Calculated properties

Formula; Symmetry; System; Theory; Remark; Result; observed
Li3Sr3Zn2P2(0001) slab; #160; -; RPBE; -; "RPBE energy barrier for dissociative chemisorption of N2(g) 1.28 eV; dissociation barrier of adsorbed N2 (RPBE) 1.49 eV; RPBE transition-state energy for N2 dissociation 1.28 eV; RPBE molecular adsorption energy of N2 -0.21 eV; RPBE energy of N2 fragments coadsorbed on neighboring sites -0.02 eV"; -
ThCoP; #109; -; r2SCAN; -; "density ρ 9.89 g/cm^3; formation energy ΔEcp relative to the most competing phases 49 meV per atom; cohesive energy Ec 5.80 eV/atom; DOS at EF 0.59 per eV per atom"; -
TaSiAs(001) slab; #129; -; r²SCAN+rVV10; -; WF 5.26 eV; -
LiReN2; P63/mmc; (0001) surface, another cut; r2SCAN; may be polar; surface formation energy 2.66 J/m^2; -
Zn2GeO4; #122; -; PBEsol; -; density ρ 5.28 g/cm^3; Zn2GeO4 (R-3): density = 4.823 g/cm³
InAs–GaAs alloy (47% GaAs) doped with Be to 10^18.8 cm⁻³, grown at 900 °C, anion share 0.55 and a hydrogen partial pressure of 10^−1 bar, with a post-growth anneal at 400 °C; -; -; our DFT code (r²SCAN); -; "log₁₀ of the hole density in cm⁻³ 18.80; decimal logarithm of the compensation charge density in cm⁻³ 13.87; log₁₀(solubility/cm⁻³) 20.40; dopant supersaturation -0.704 eV"; -
Ni6SnTe2; I4mm; -; r2SCAN; -; "density ρ 8.86 g/cm^3; formation energy ΔEcp relative to the most competing phases 38 meV per atom; cohesive energy Ec 4.11 eV/atom; DOS at EF 0.56 per eV per atom"; -
PdAuZnGa; #129; -; r2SCAN; -; "density ρ 12.04 g/cm^3; cohesive energy Ec 3.32 eV/atom; DOS at EF 0.277 per eV per atom"; -
TaSbO5; #2; -; r2SCAN; -; total magnetic moment per atom 0.00 Bohr magnetons per atom; -
FeOCl-type ZrNI; -; -; r²SCAN+rVV10; -; formation energy from the elements -1.67 eV/atom; -
Cu2Re3Se6; #15; -; r2SCAN; -; formation energy from the elements -0.34 eV/atom; -
KBF4; #11; -; r2SCAN; -; total magnetic moment per atom 0.00 Bohr magnetons per atom; -
Rb2CaHf11N16; #10; -; r2SCAN; -; mean atomic volume 13.9 Å³ per atom; -
TlAlS2; #15; -; r2SCAN; -; mean atomic volume 25.7 Å³ per atom; -
CsInZr2O6; C2/m; -; HSE06; -; calculated band gap 5.59 eV; -
SrTe3O8; #84; -; r²SCAN (on a learned potential's structures, which DFT didn't relax again where its forces were small, with any size correction from that potential's own relaxations); -; diffusion barrier for interstitial Cu 0.50 eV; -
Sc6WO12; #148; -; HSE06; -; calculated Eg^dir 4.83 eV; -
half-Heusler TiFeSb; -; -; PBE; -; formation energy from the elements -0.36 eV/atom; -
LiHf2Os3Si3; #38; -; PBEsol; -; mean atomic volume 14.7 Å³ per atom; -
Li2La3Rh7(0001) slab; #166; -; r2SCAN; -; surface formation energy 1.09 J/m^2; -
GaAs doped to 10^18.3 cm⁻³ with beryllium, grown at 720 °C in 10^−1 bar of hydrogen with the anion chemical potential a fraction 0.75 of the way from the anion-poor to the anion-rich limit, and subsequently annealed at 550 °C; -; -; VASP (PBEsol); -; "log₁₀ of the hole density in cm⁻³ 18.30; decimal logarithm of the compensation charge density in cm⁻³ 14.55; log₁₀(solubility/cm⁻³) 20.71; dopant supersaturation -0.981 eV"; -
cubic (3C) BN layer with a thickness of 20 µm and a doping density of 4 × 10¹⁵ cm⁻³; -; -; Band-to-band tunnelling model with HSE06 gap and PBE momentum matrix elements; an upper limit; log10(J_tunnel) at VBR -20 A/cm²; -
NaLu2Os; #225; -; r²SCAN+rVV10; -; calculated band gap 0.00 eV; -
KAu5; P6/mmm; (10-10) surface; PBE; -; WF 3.23 eV; -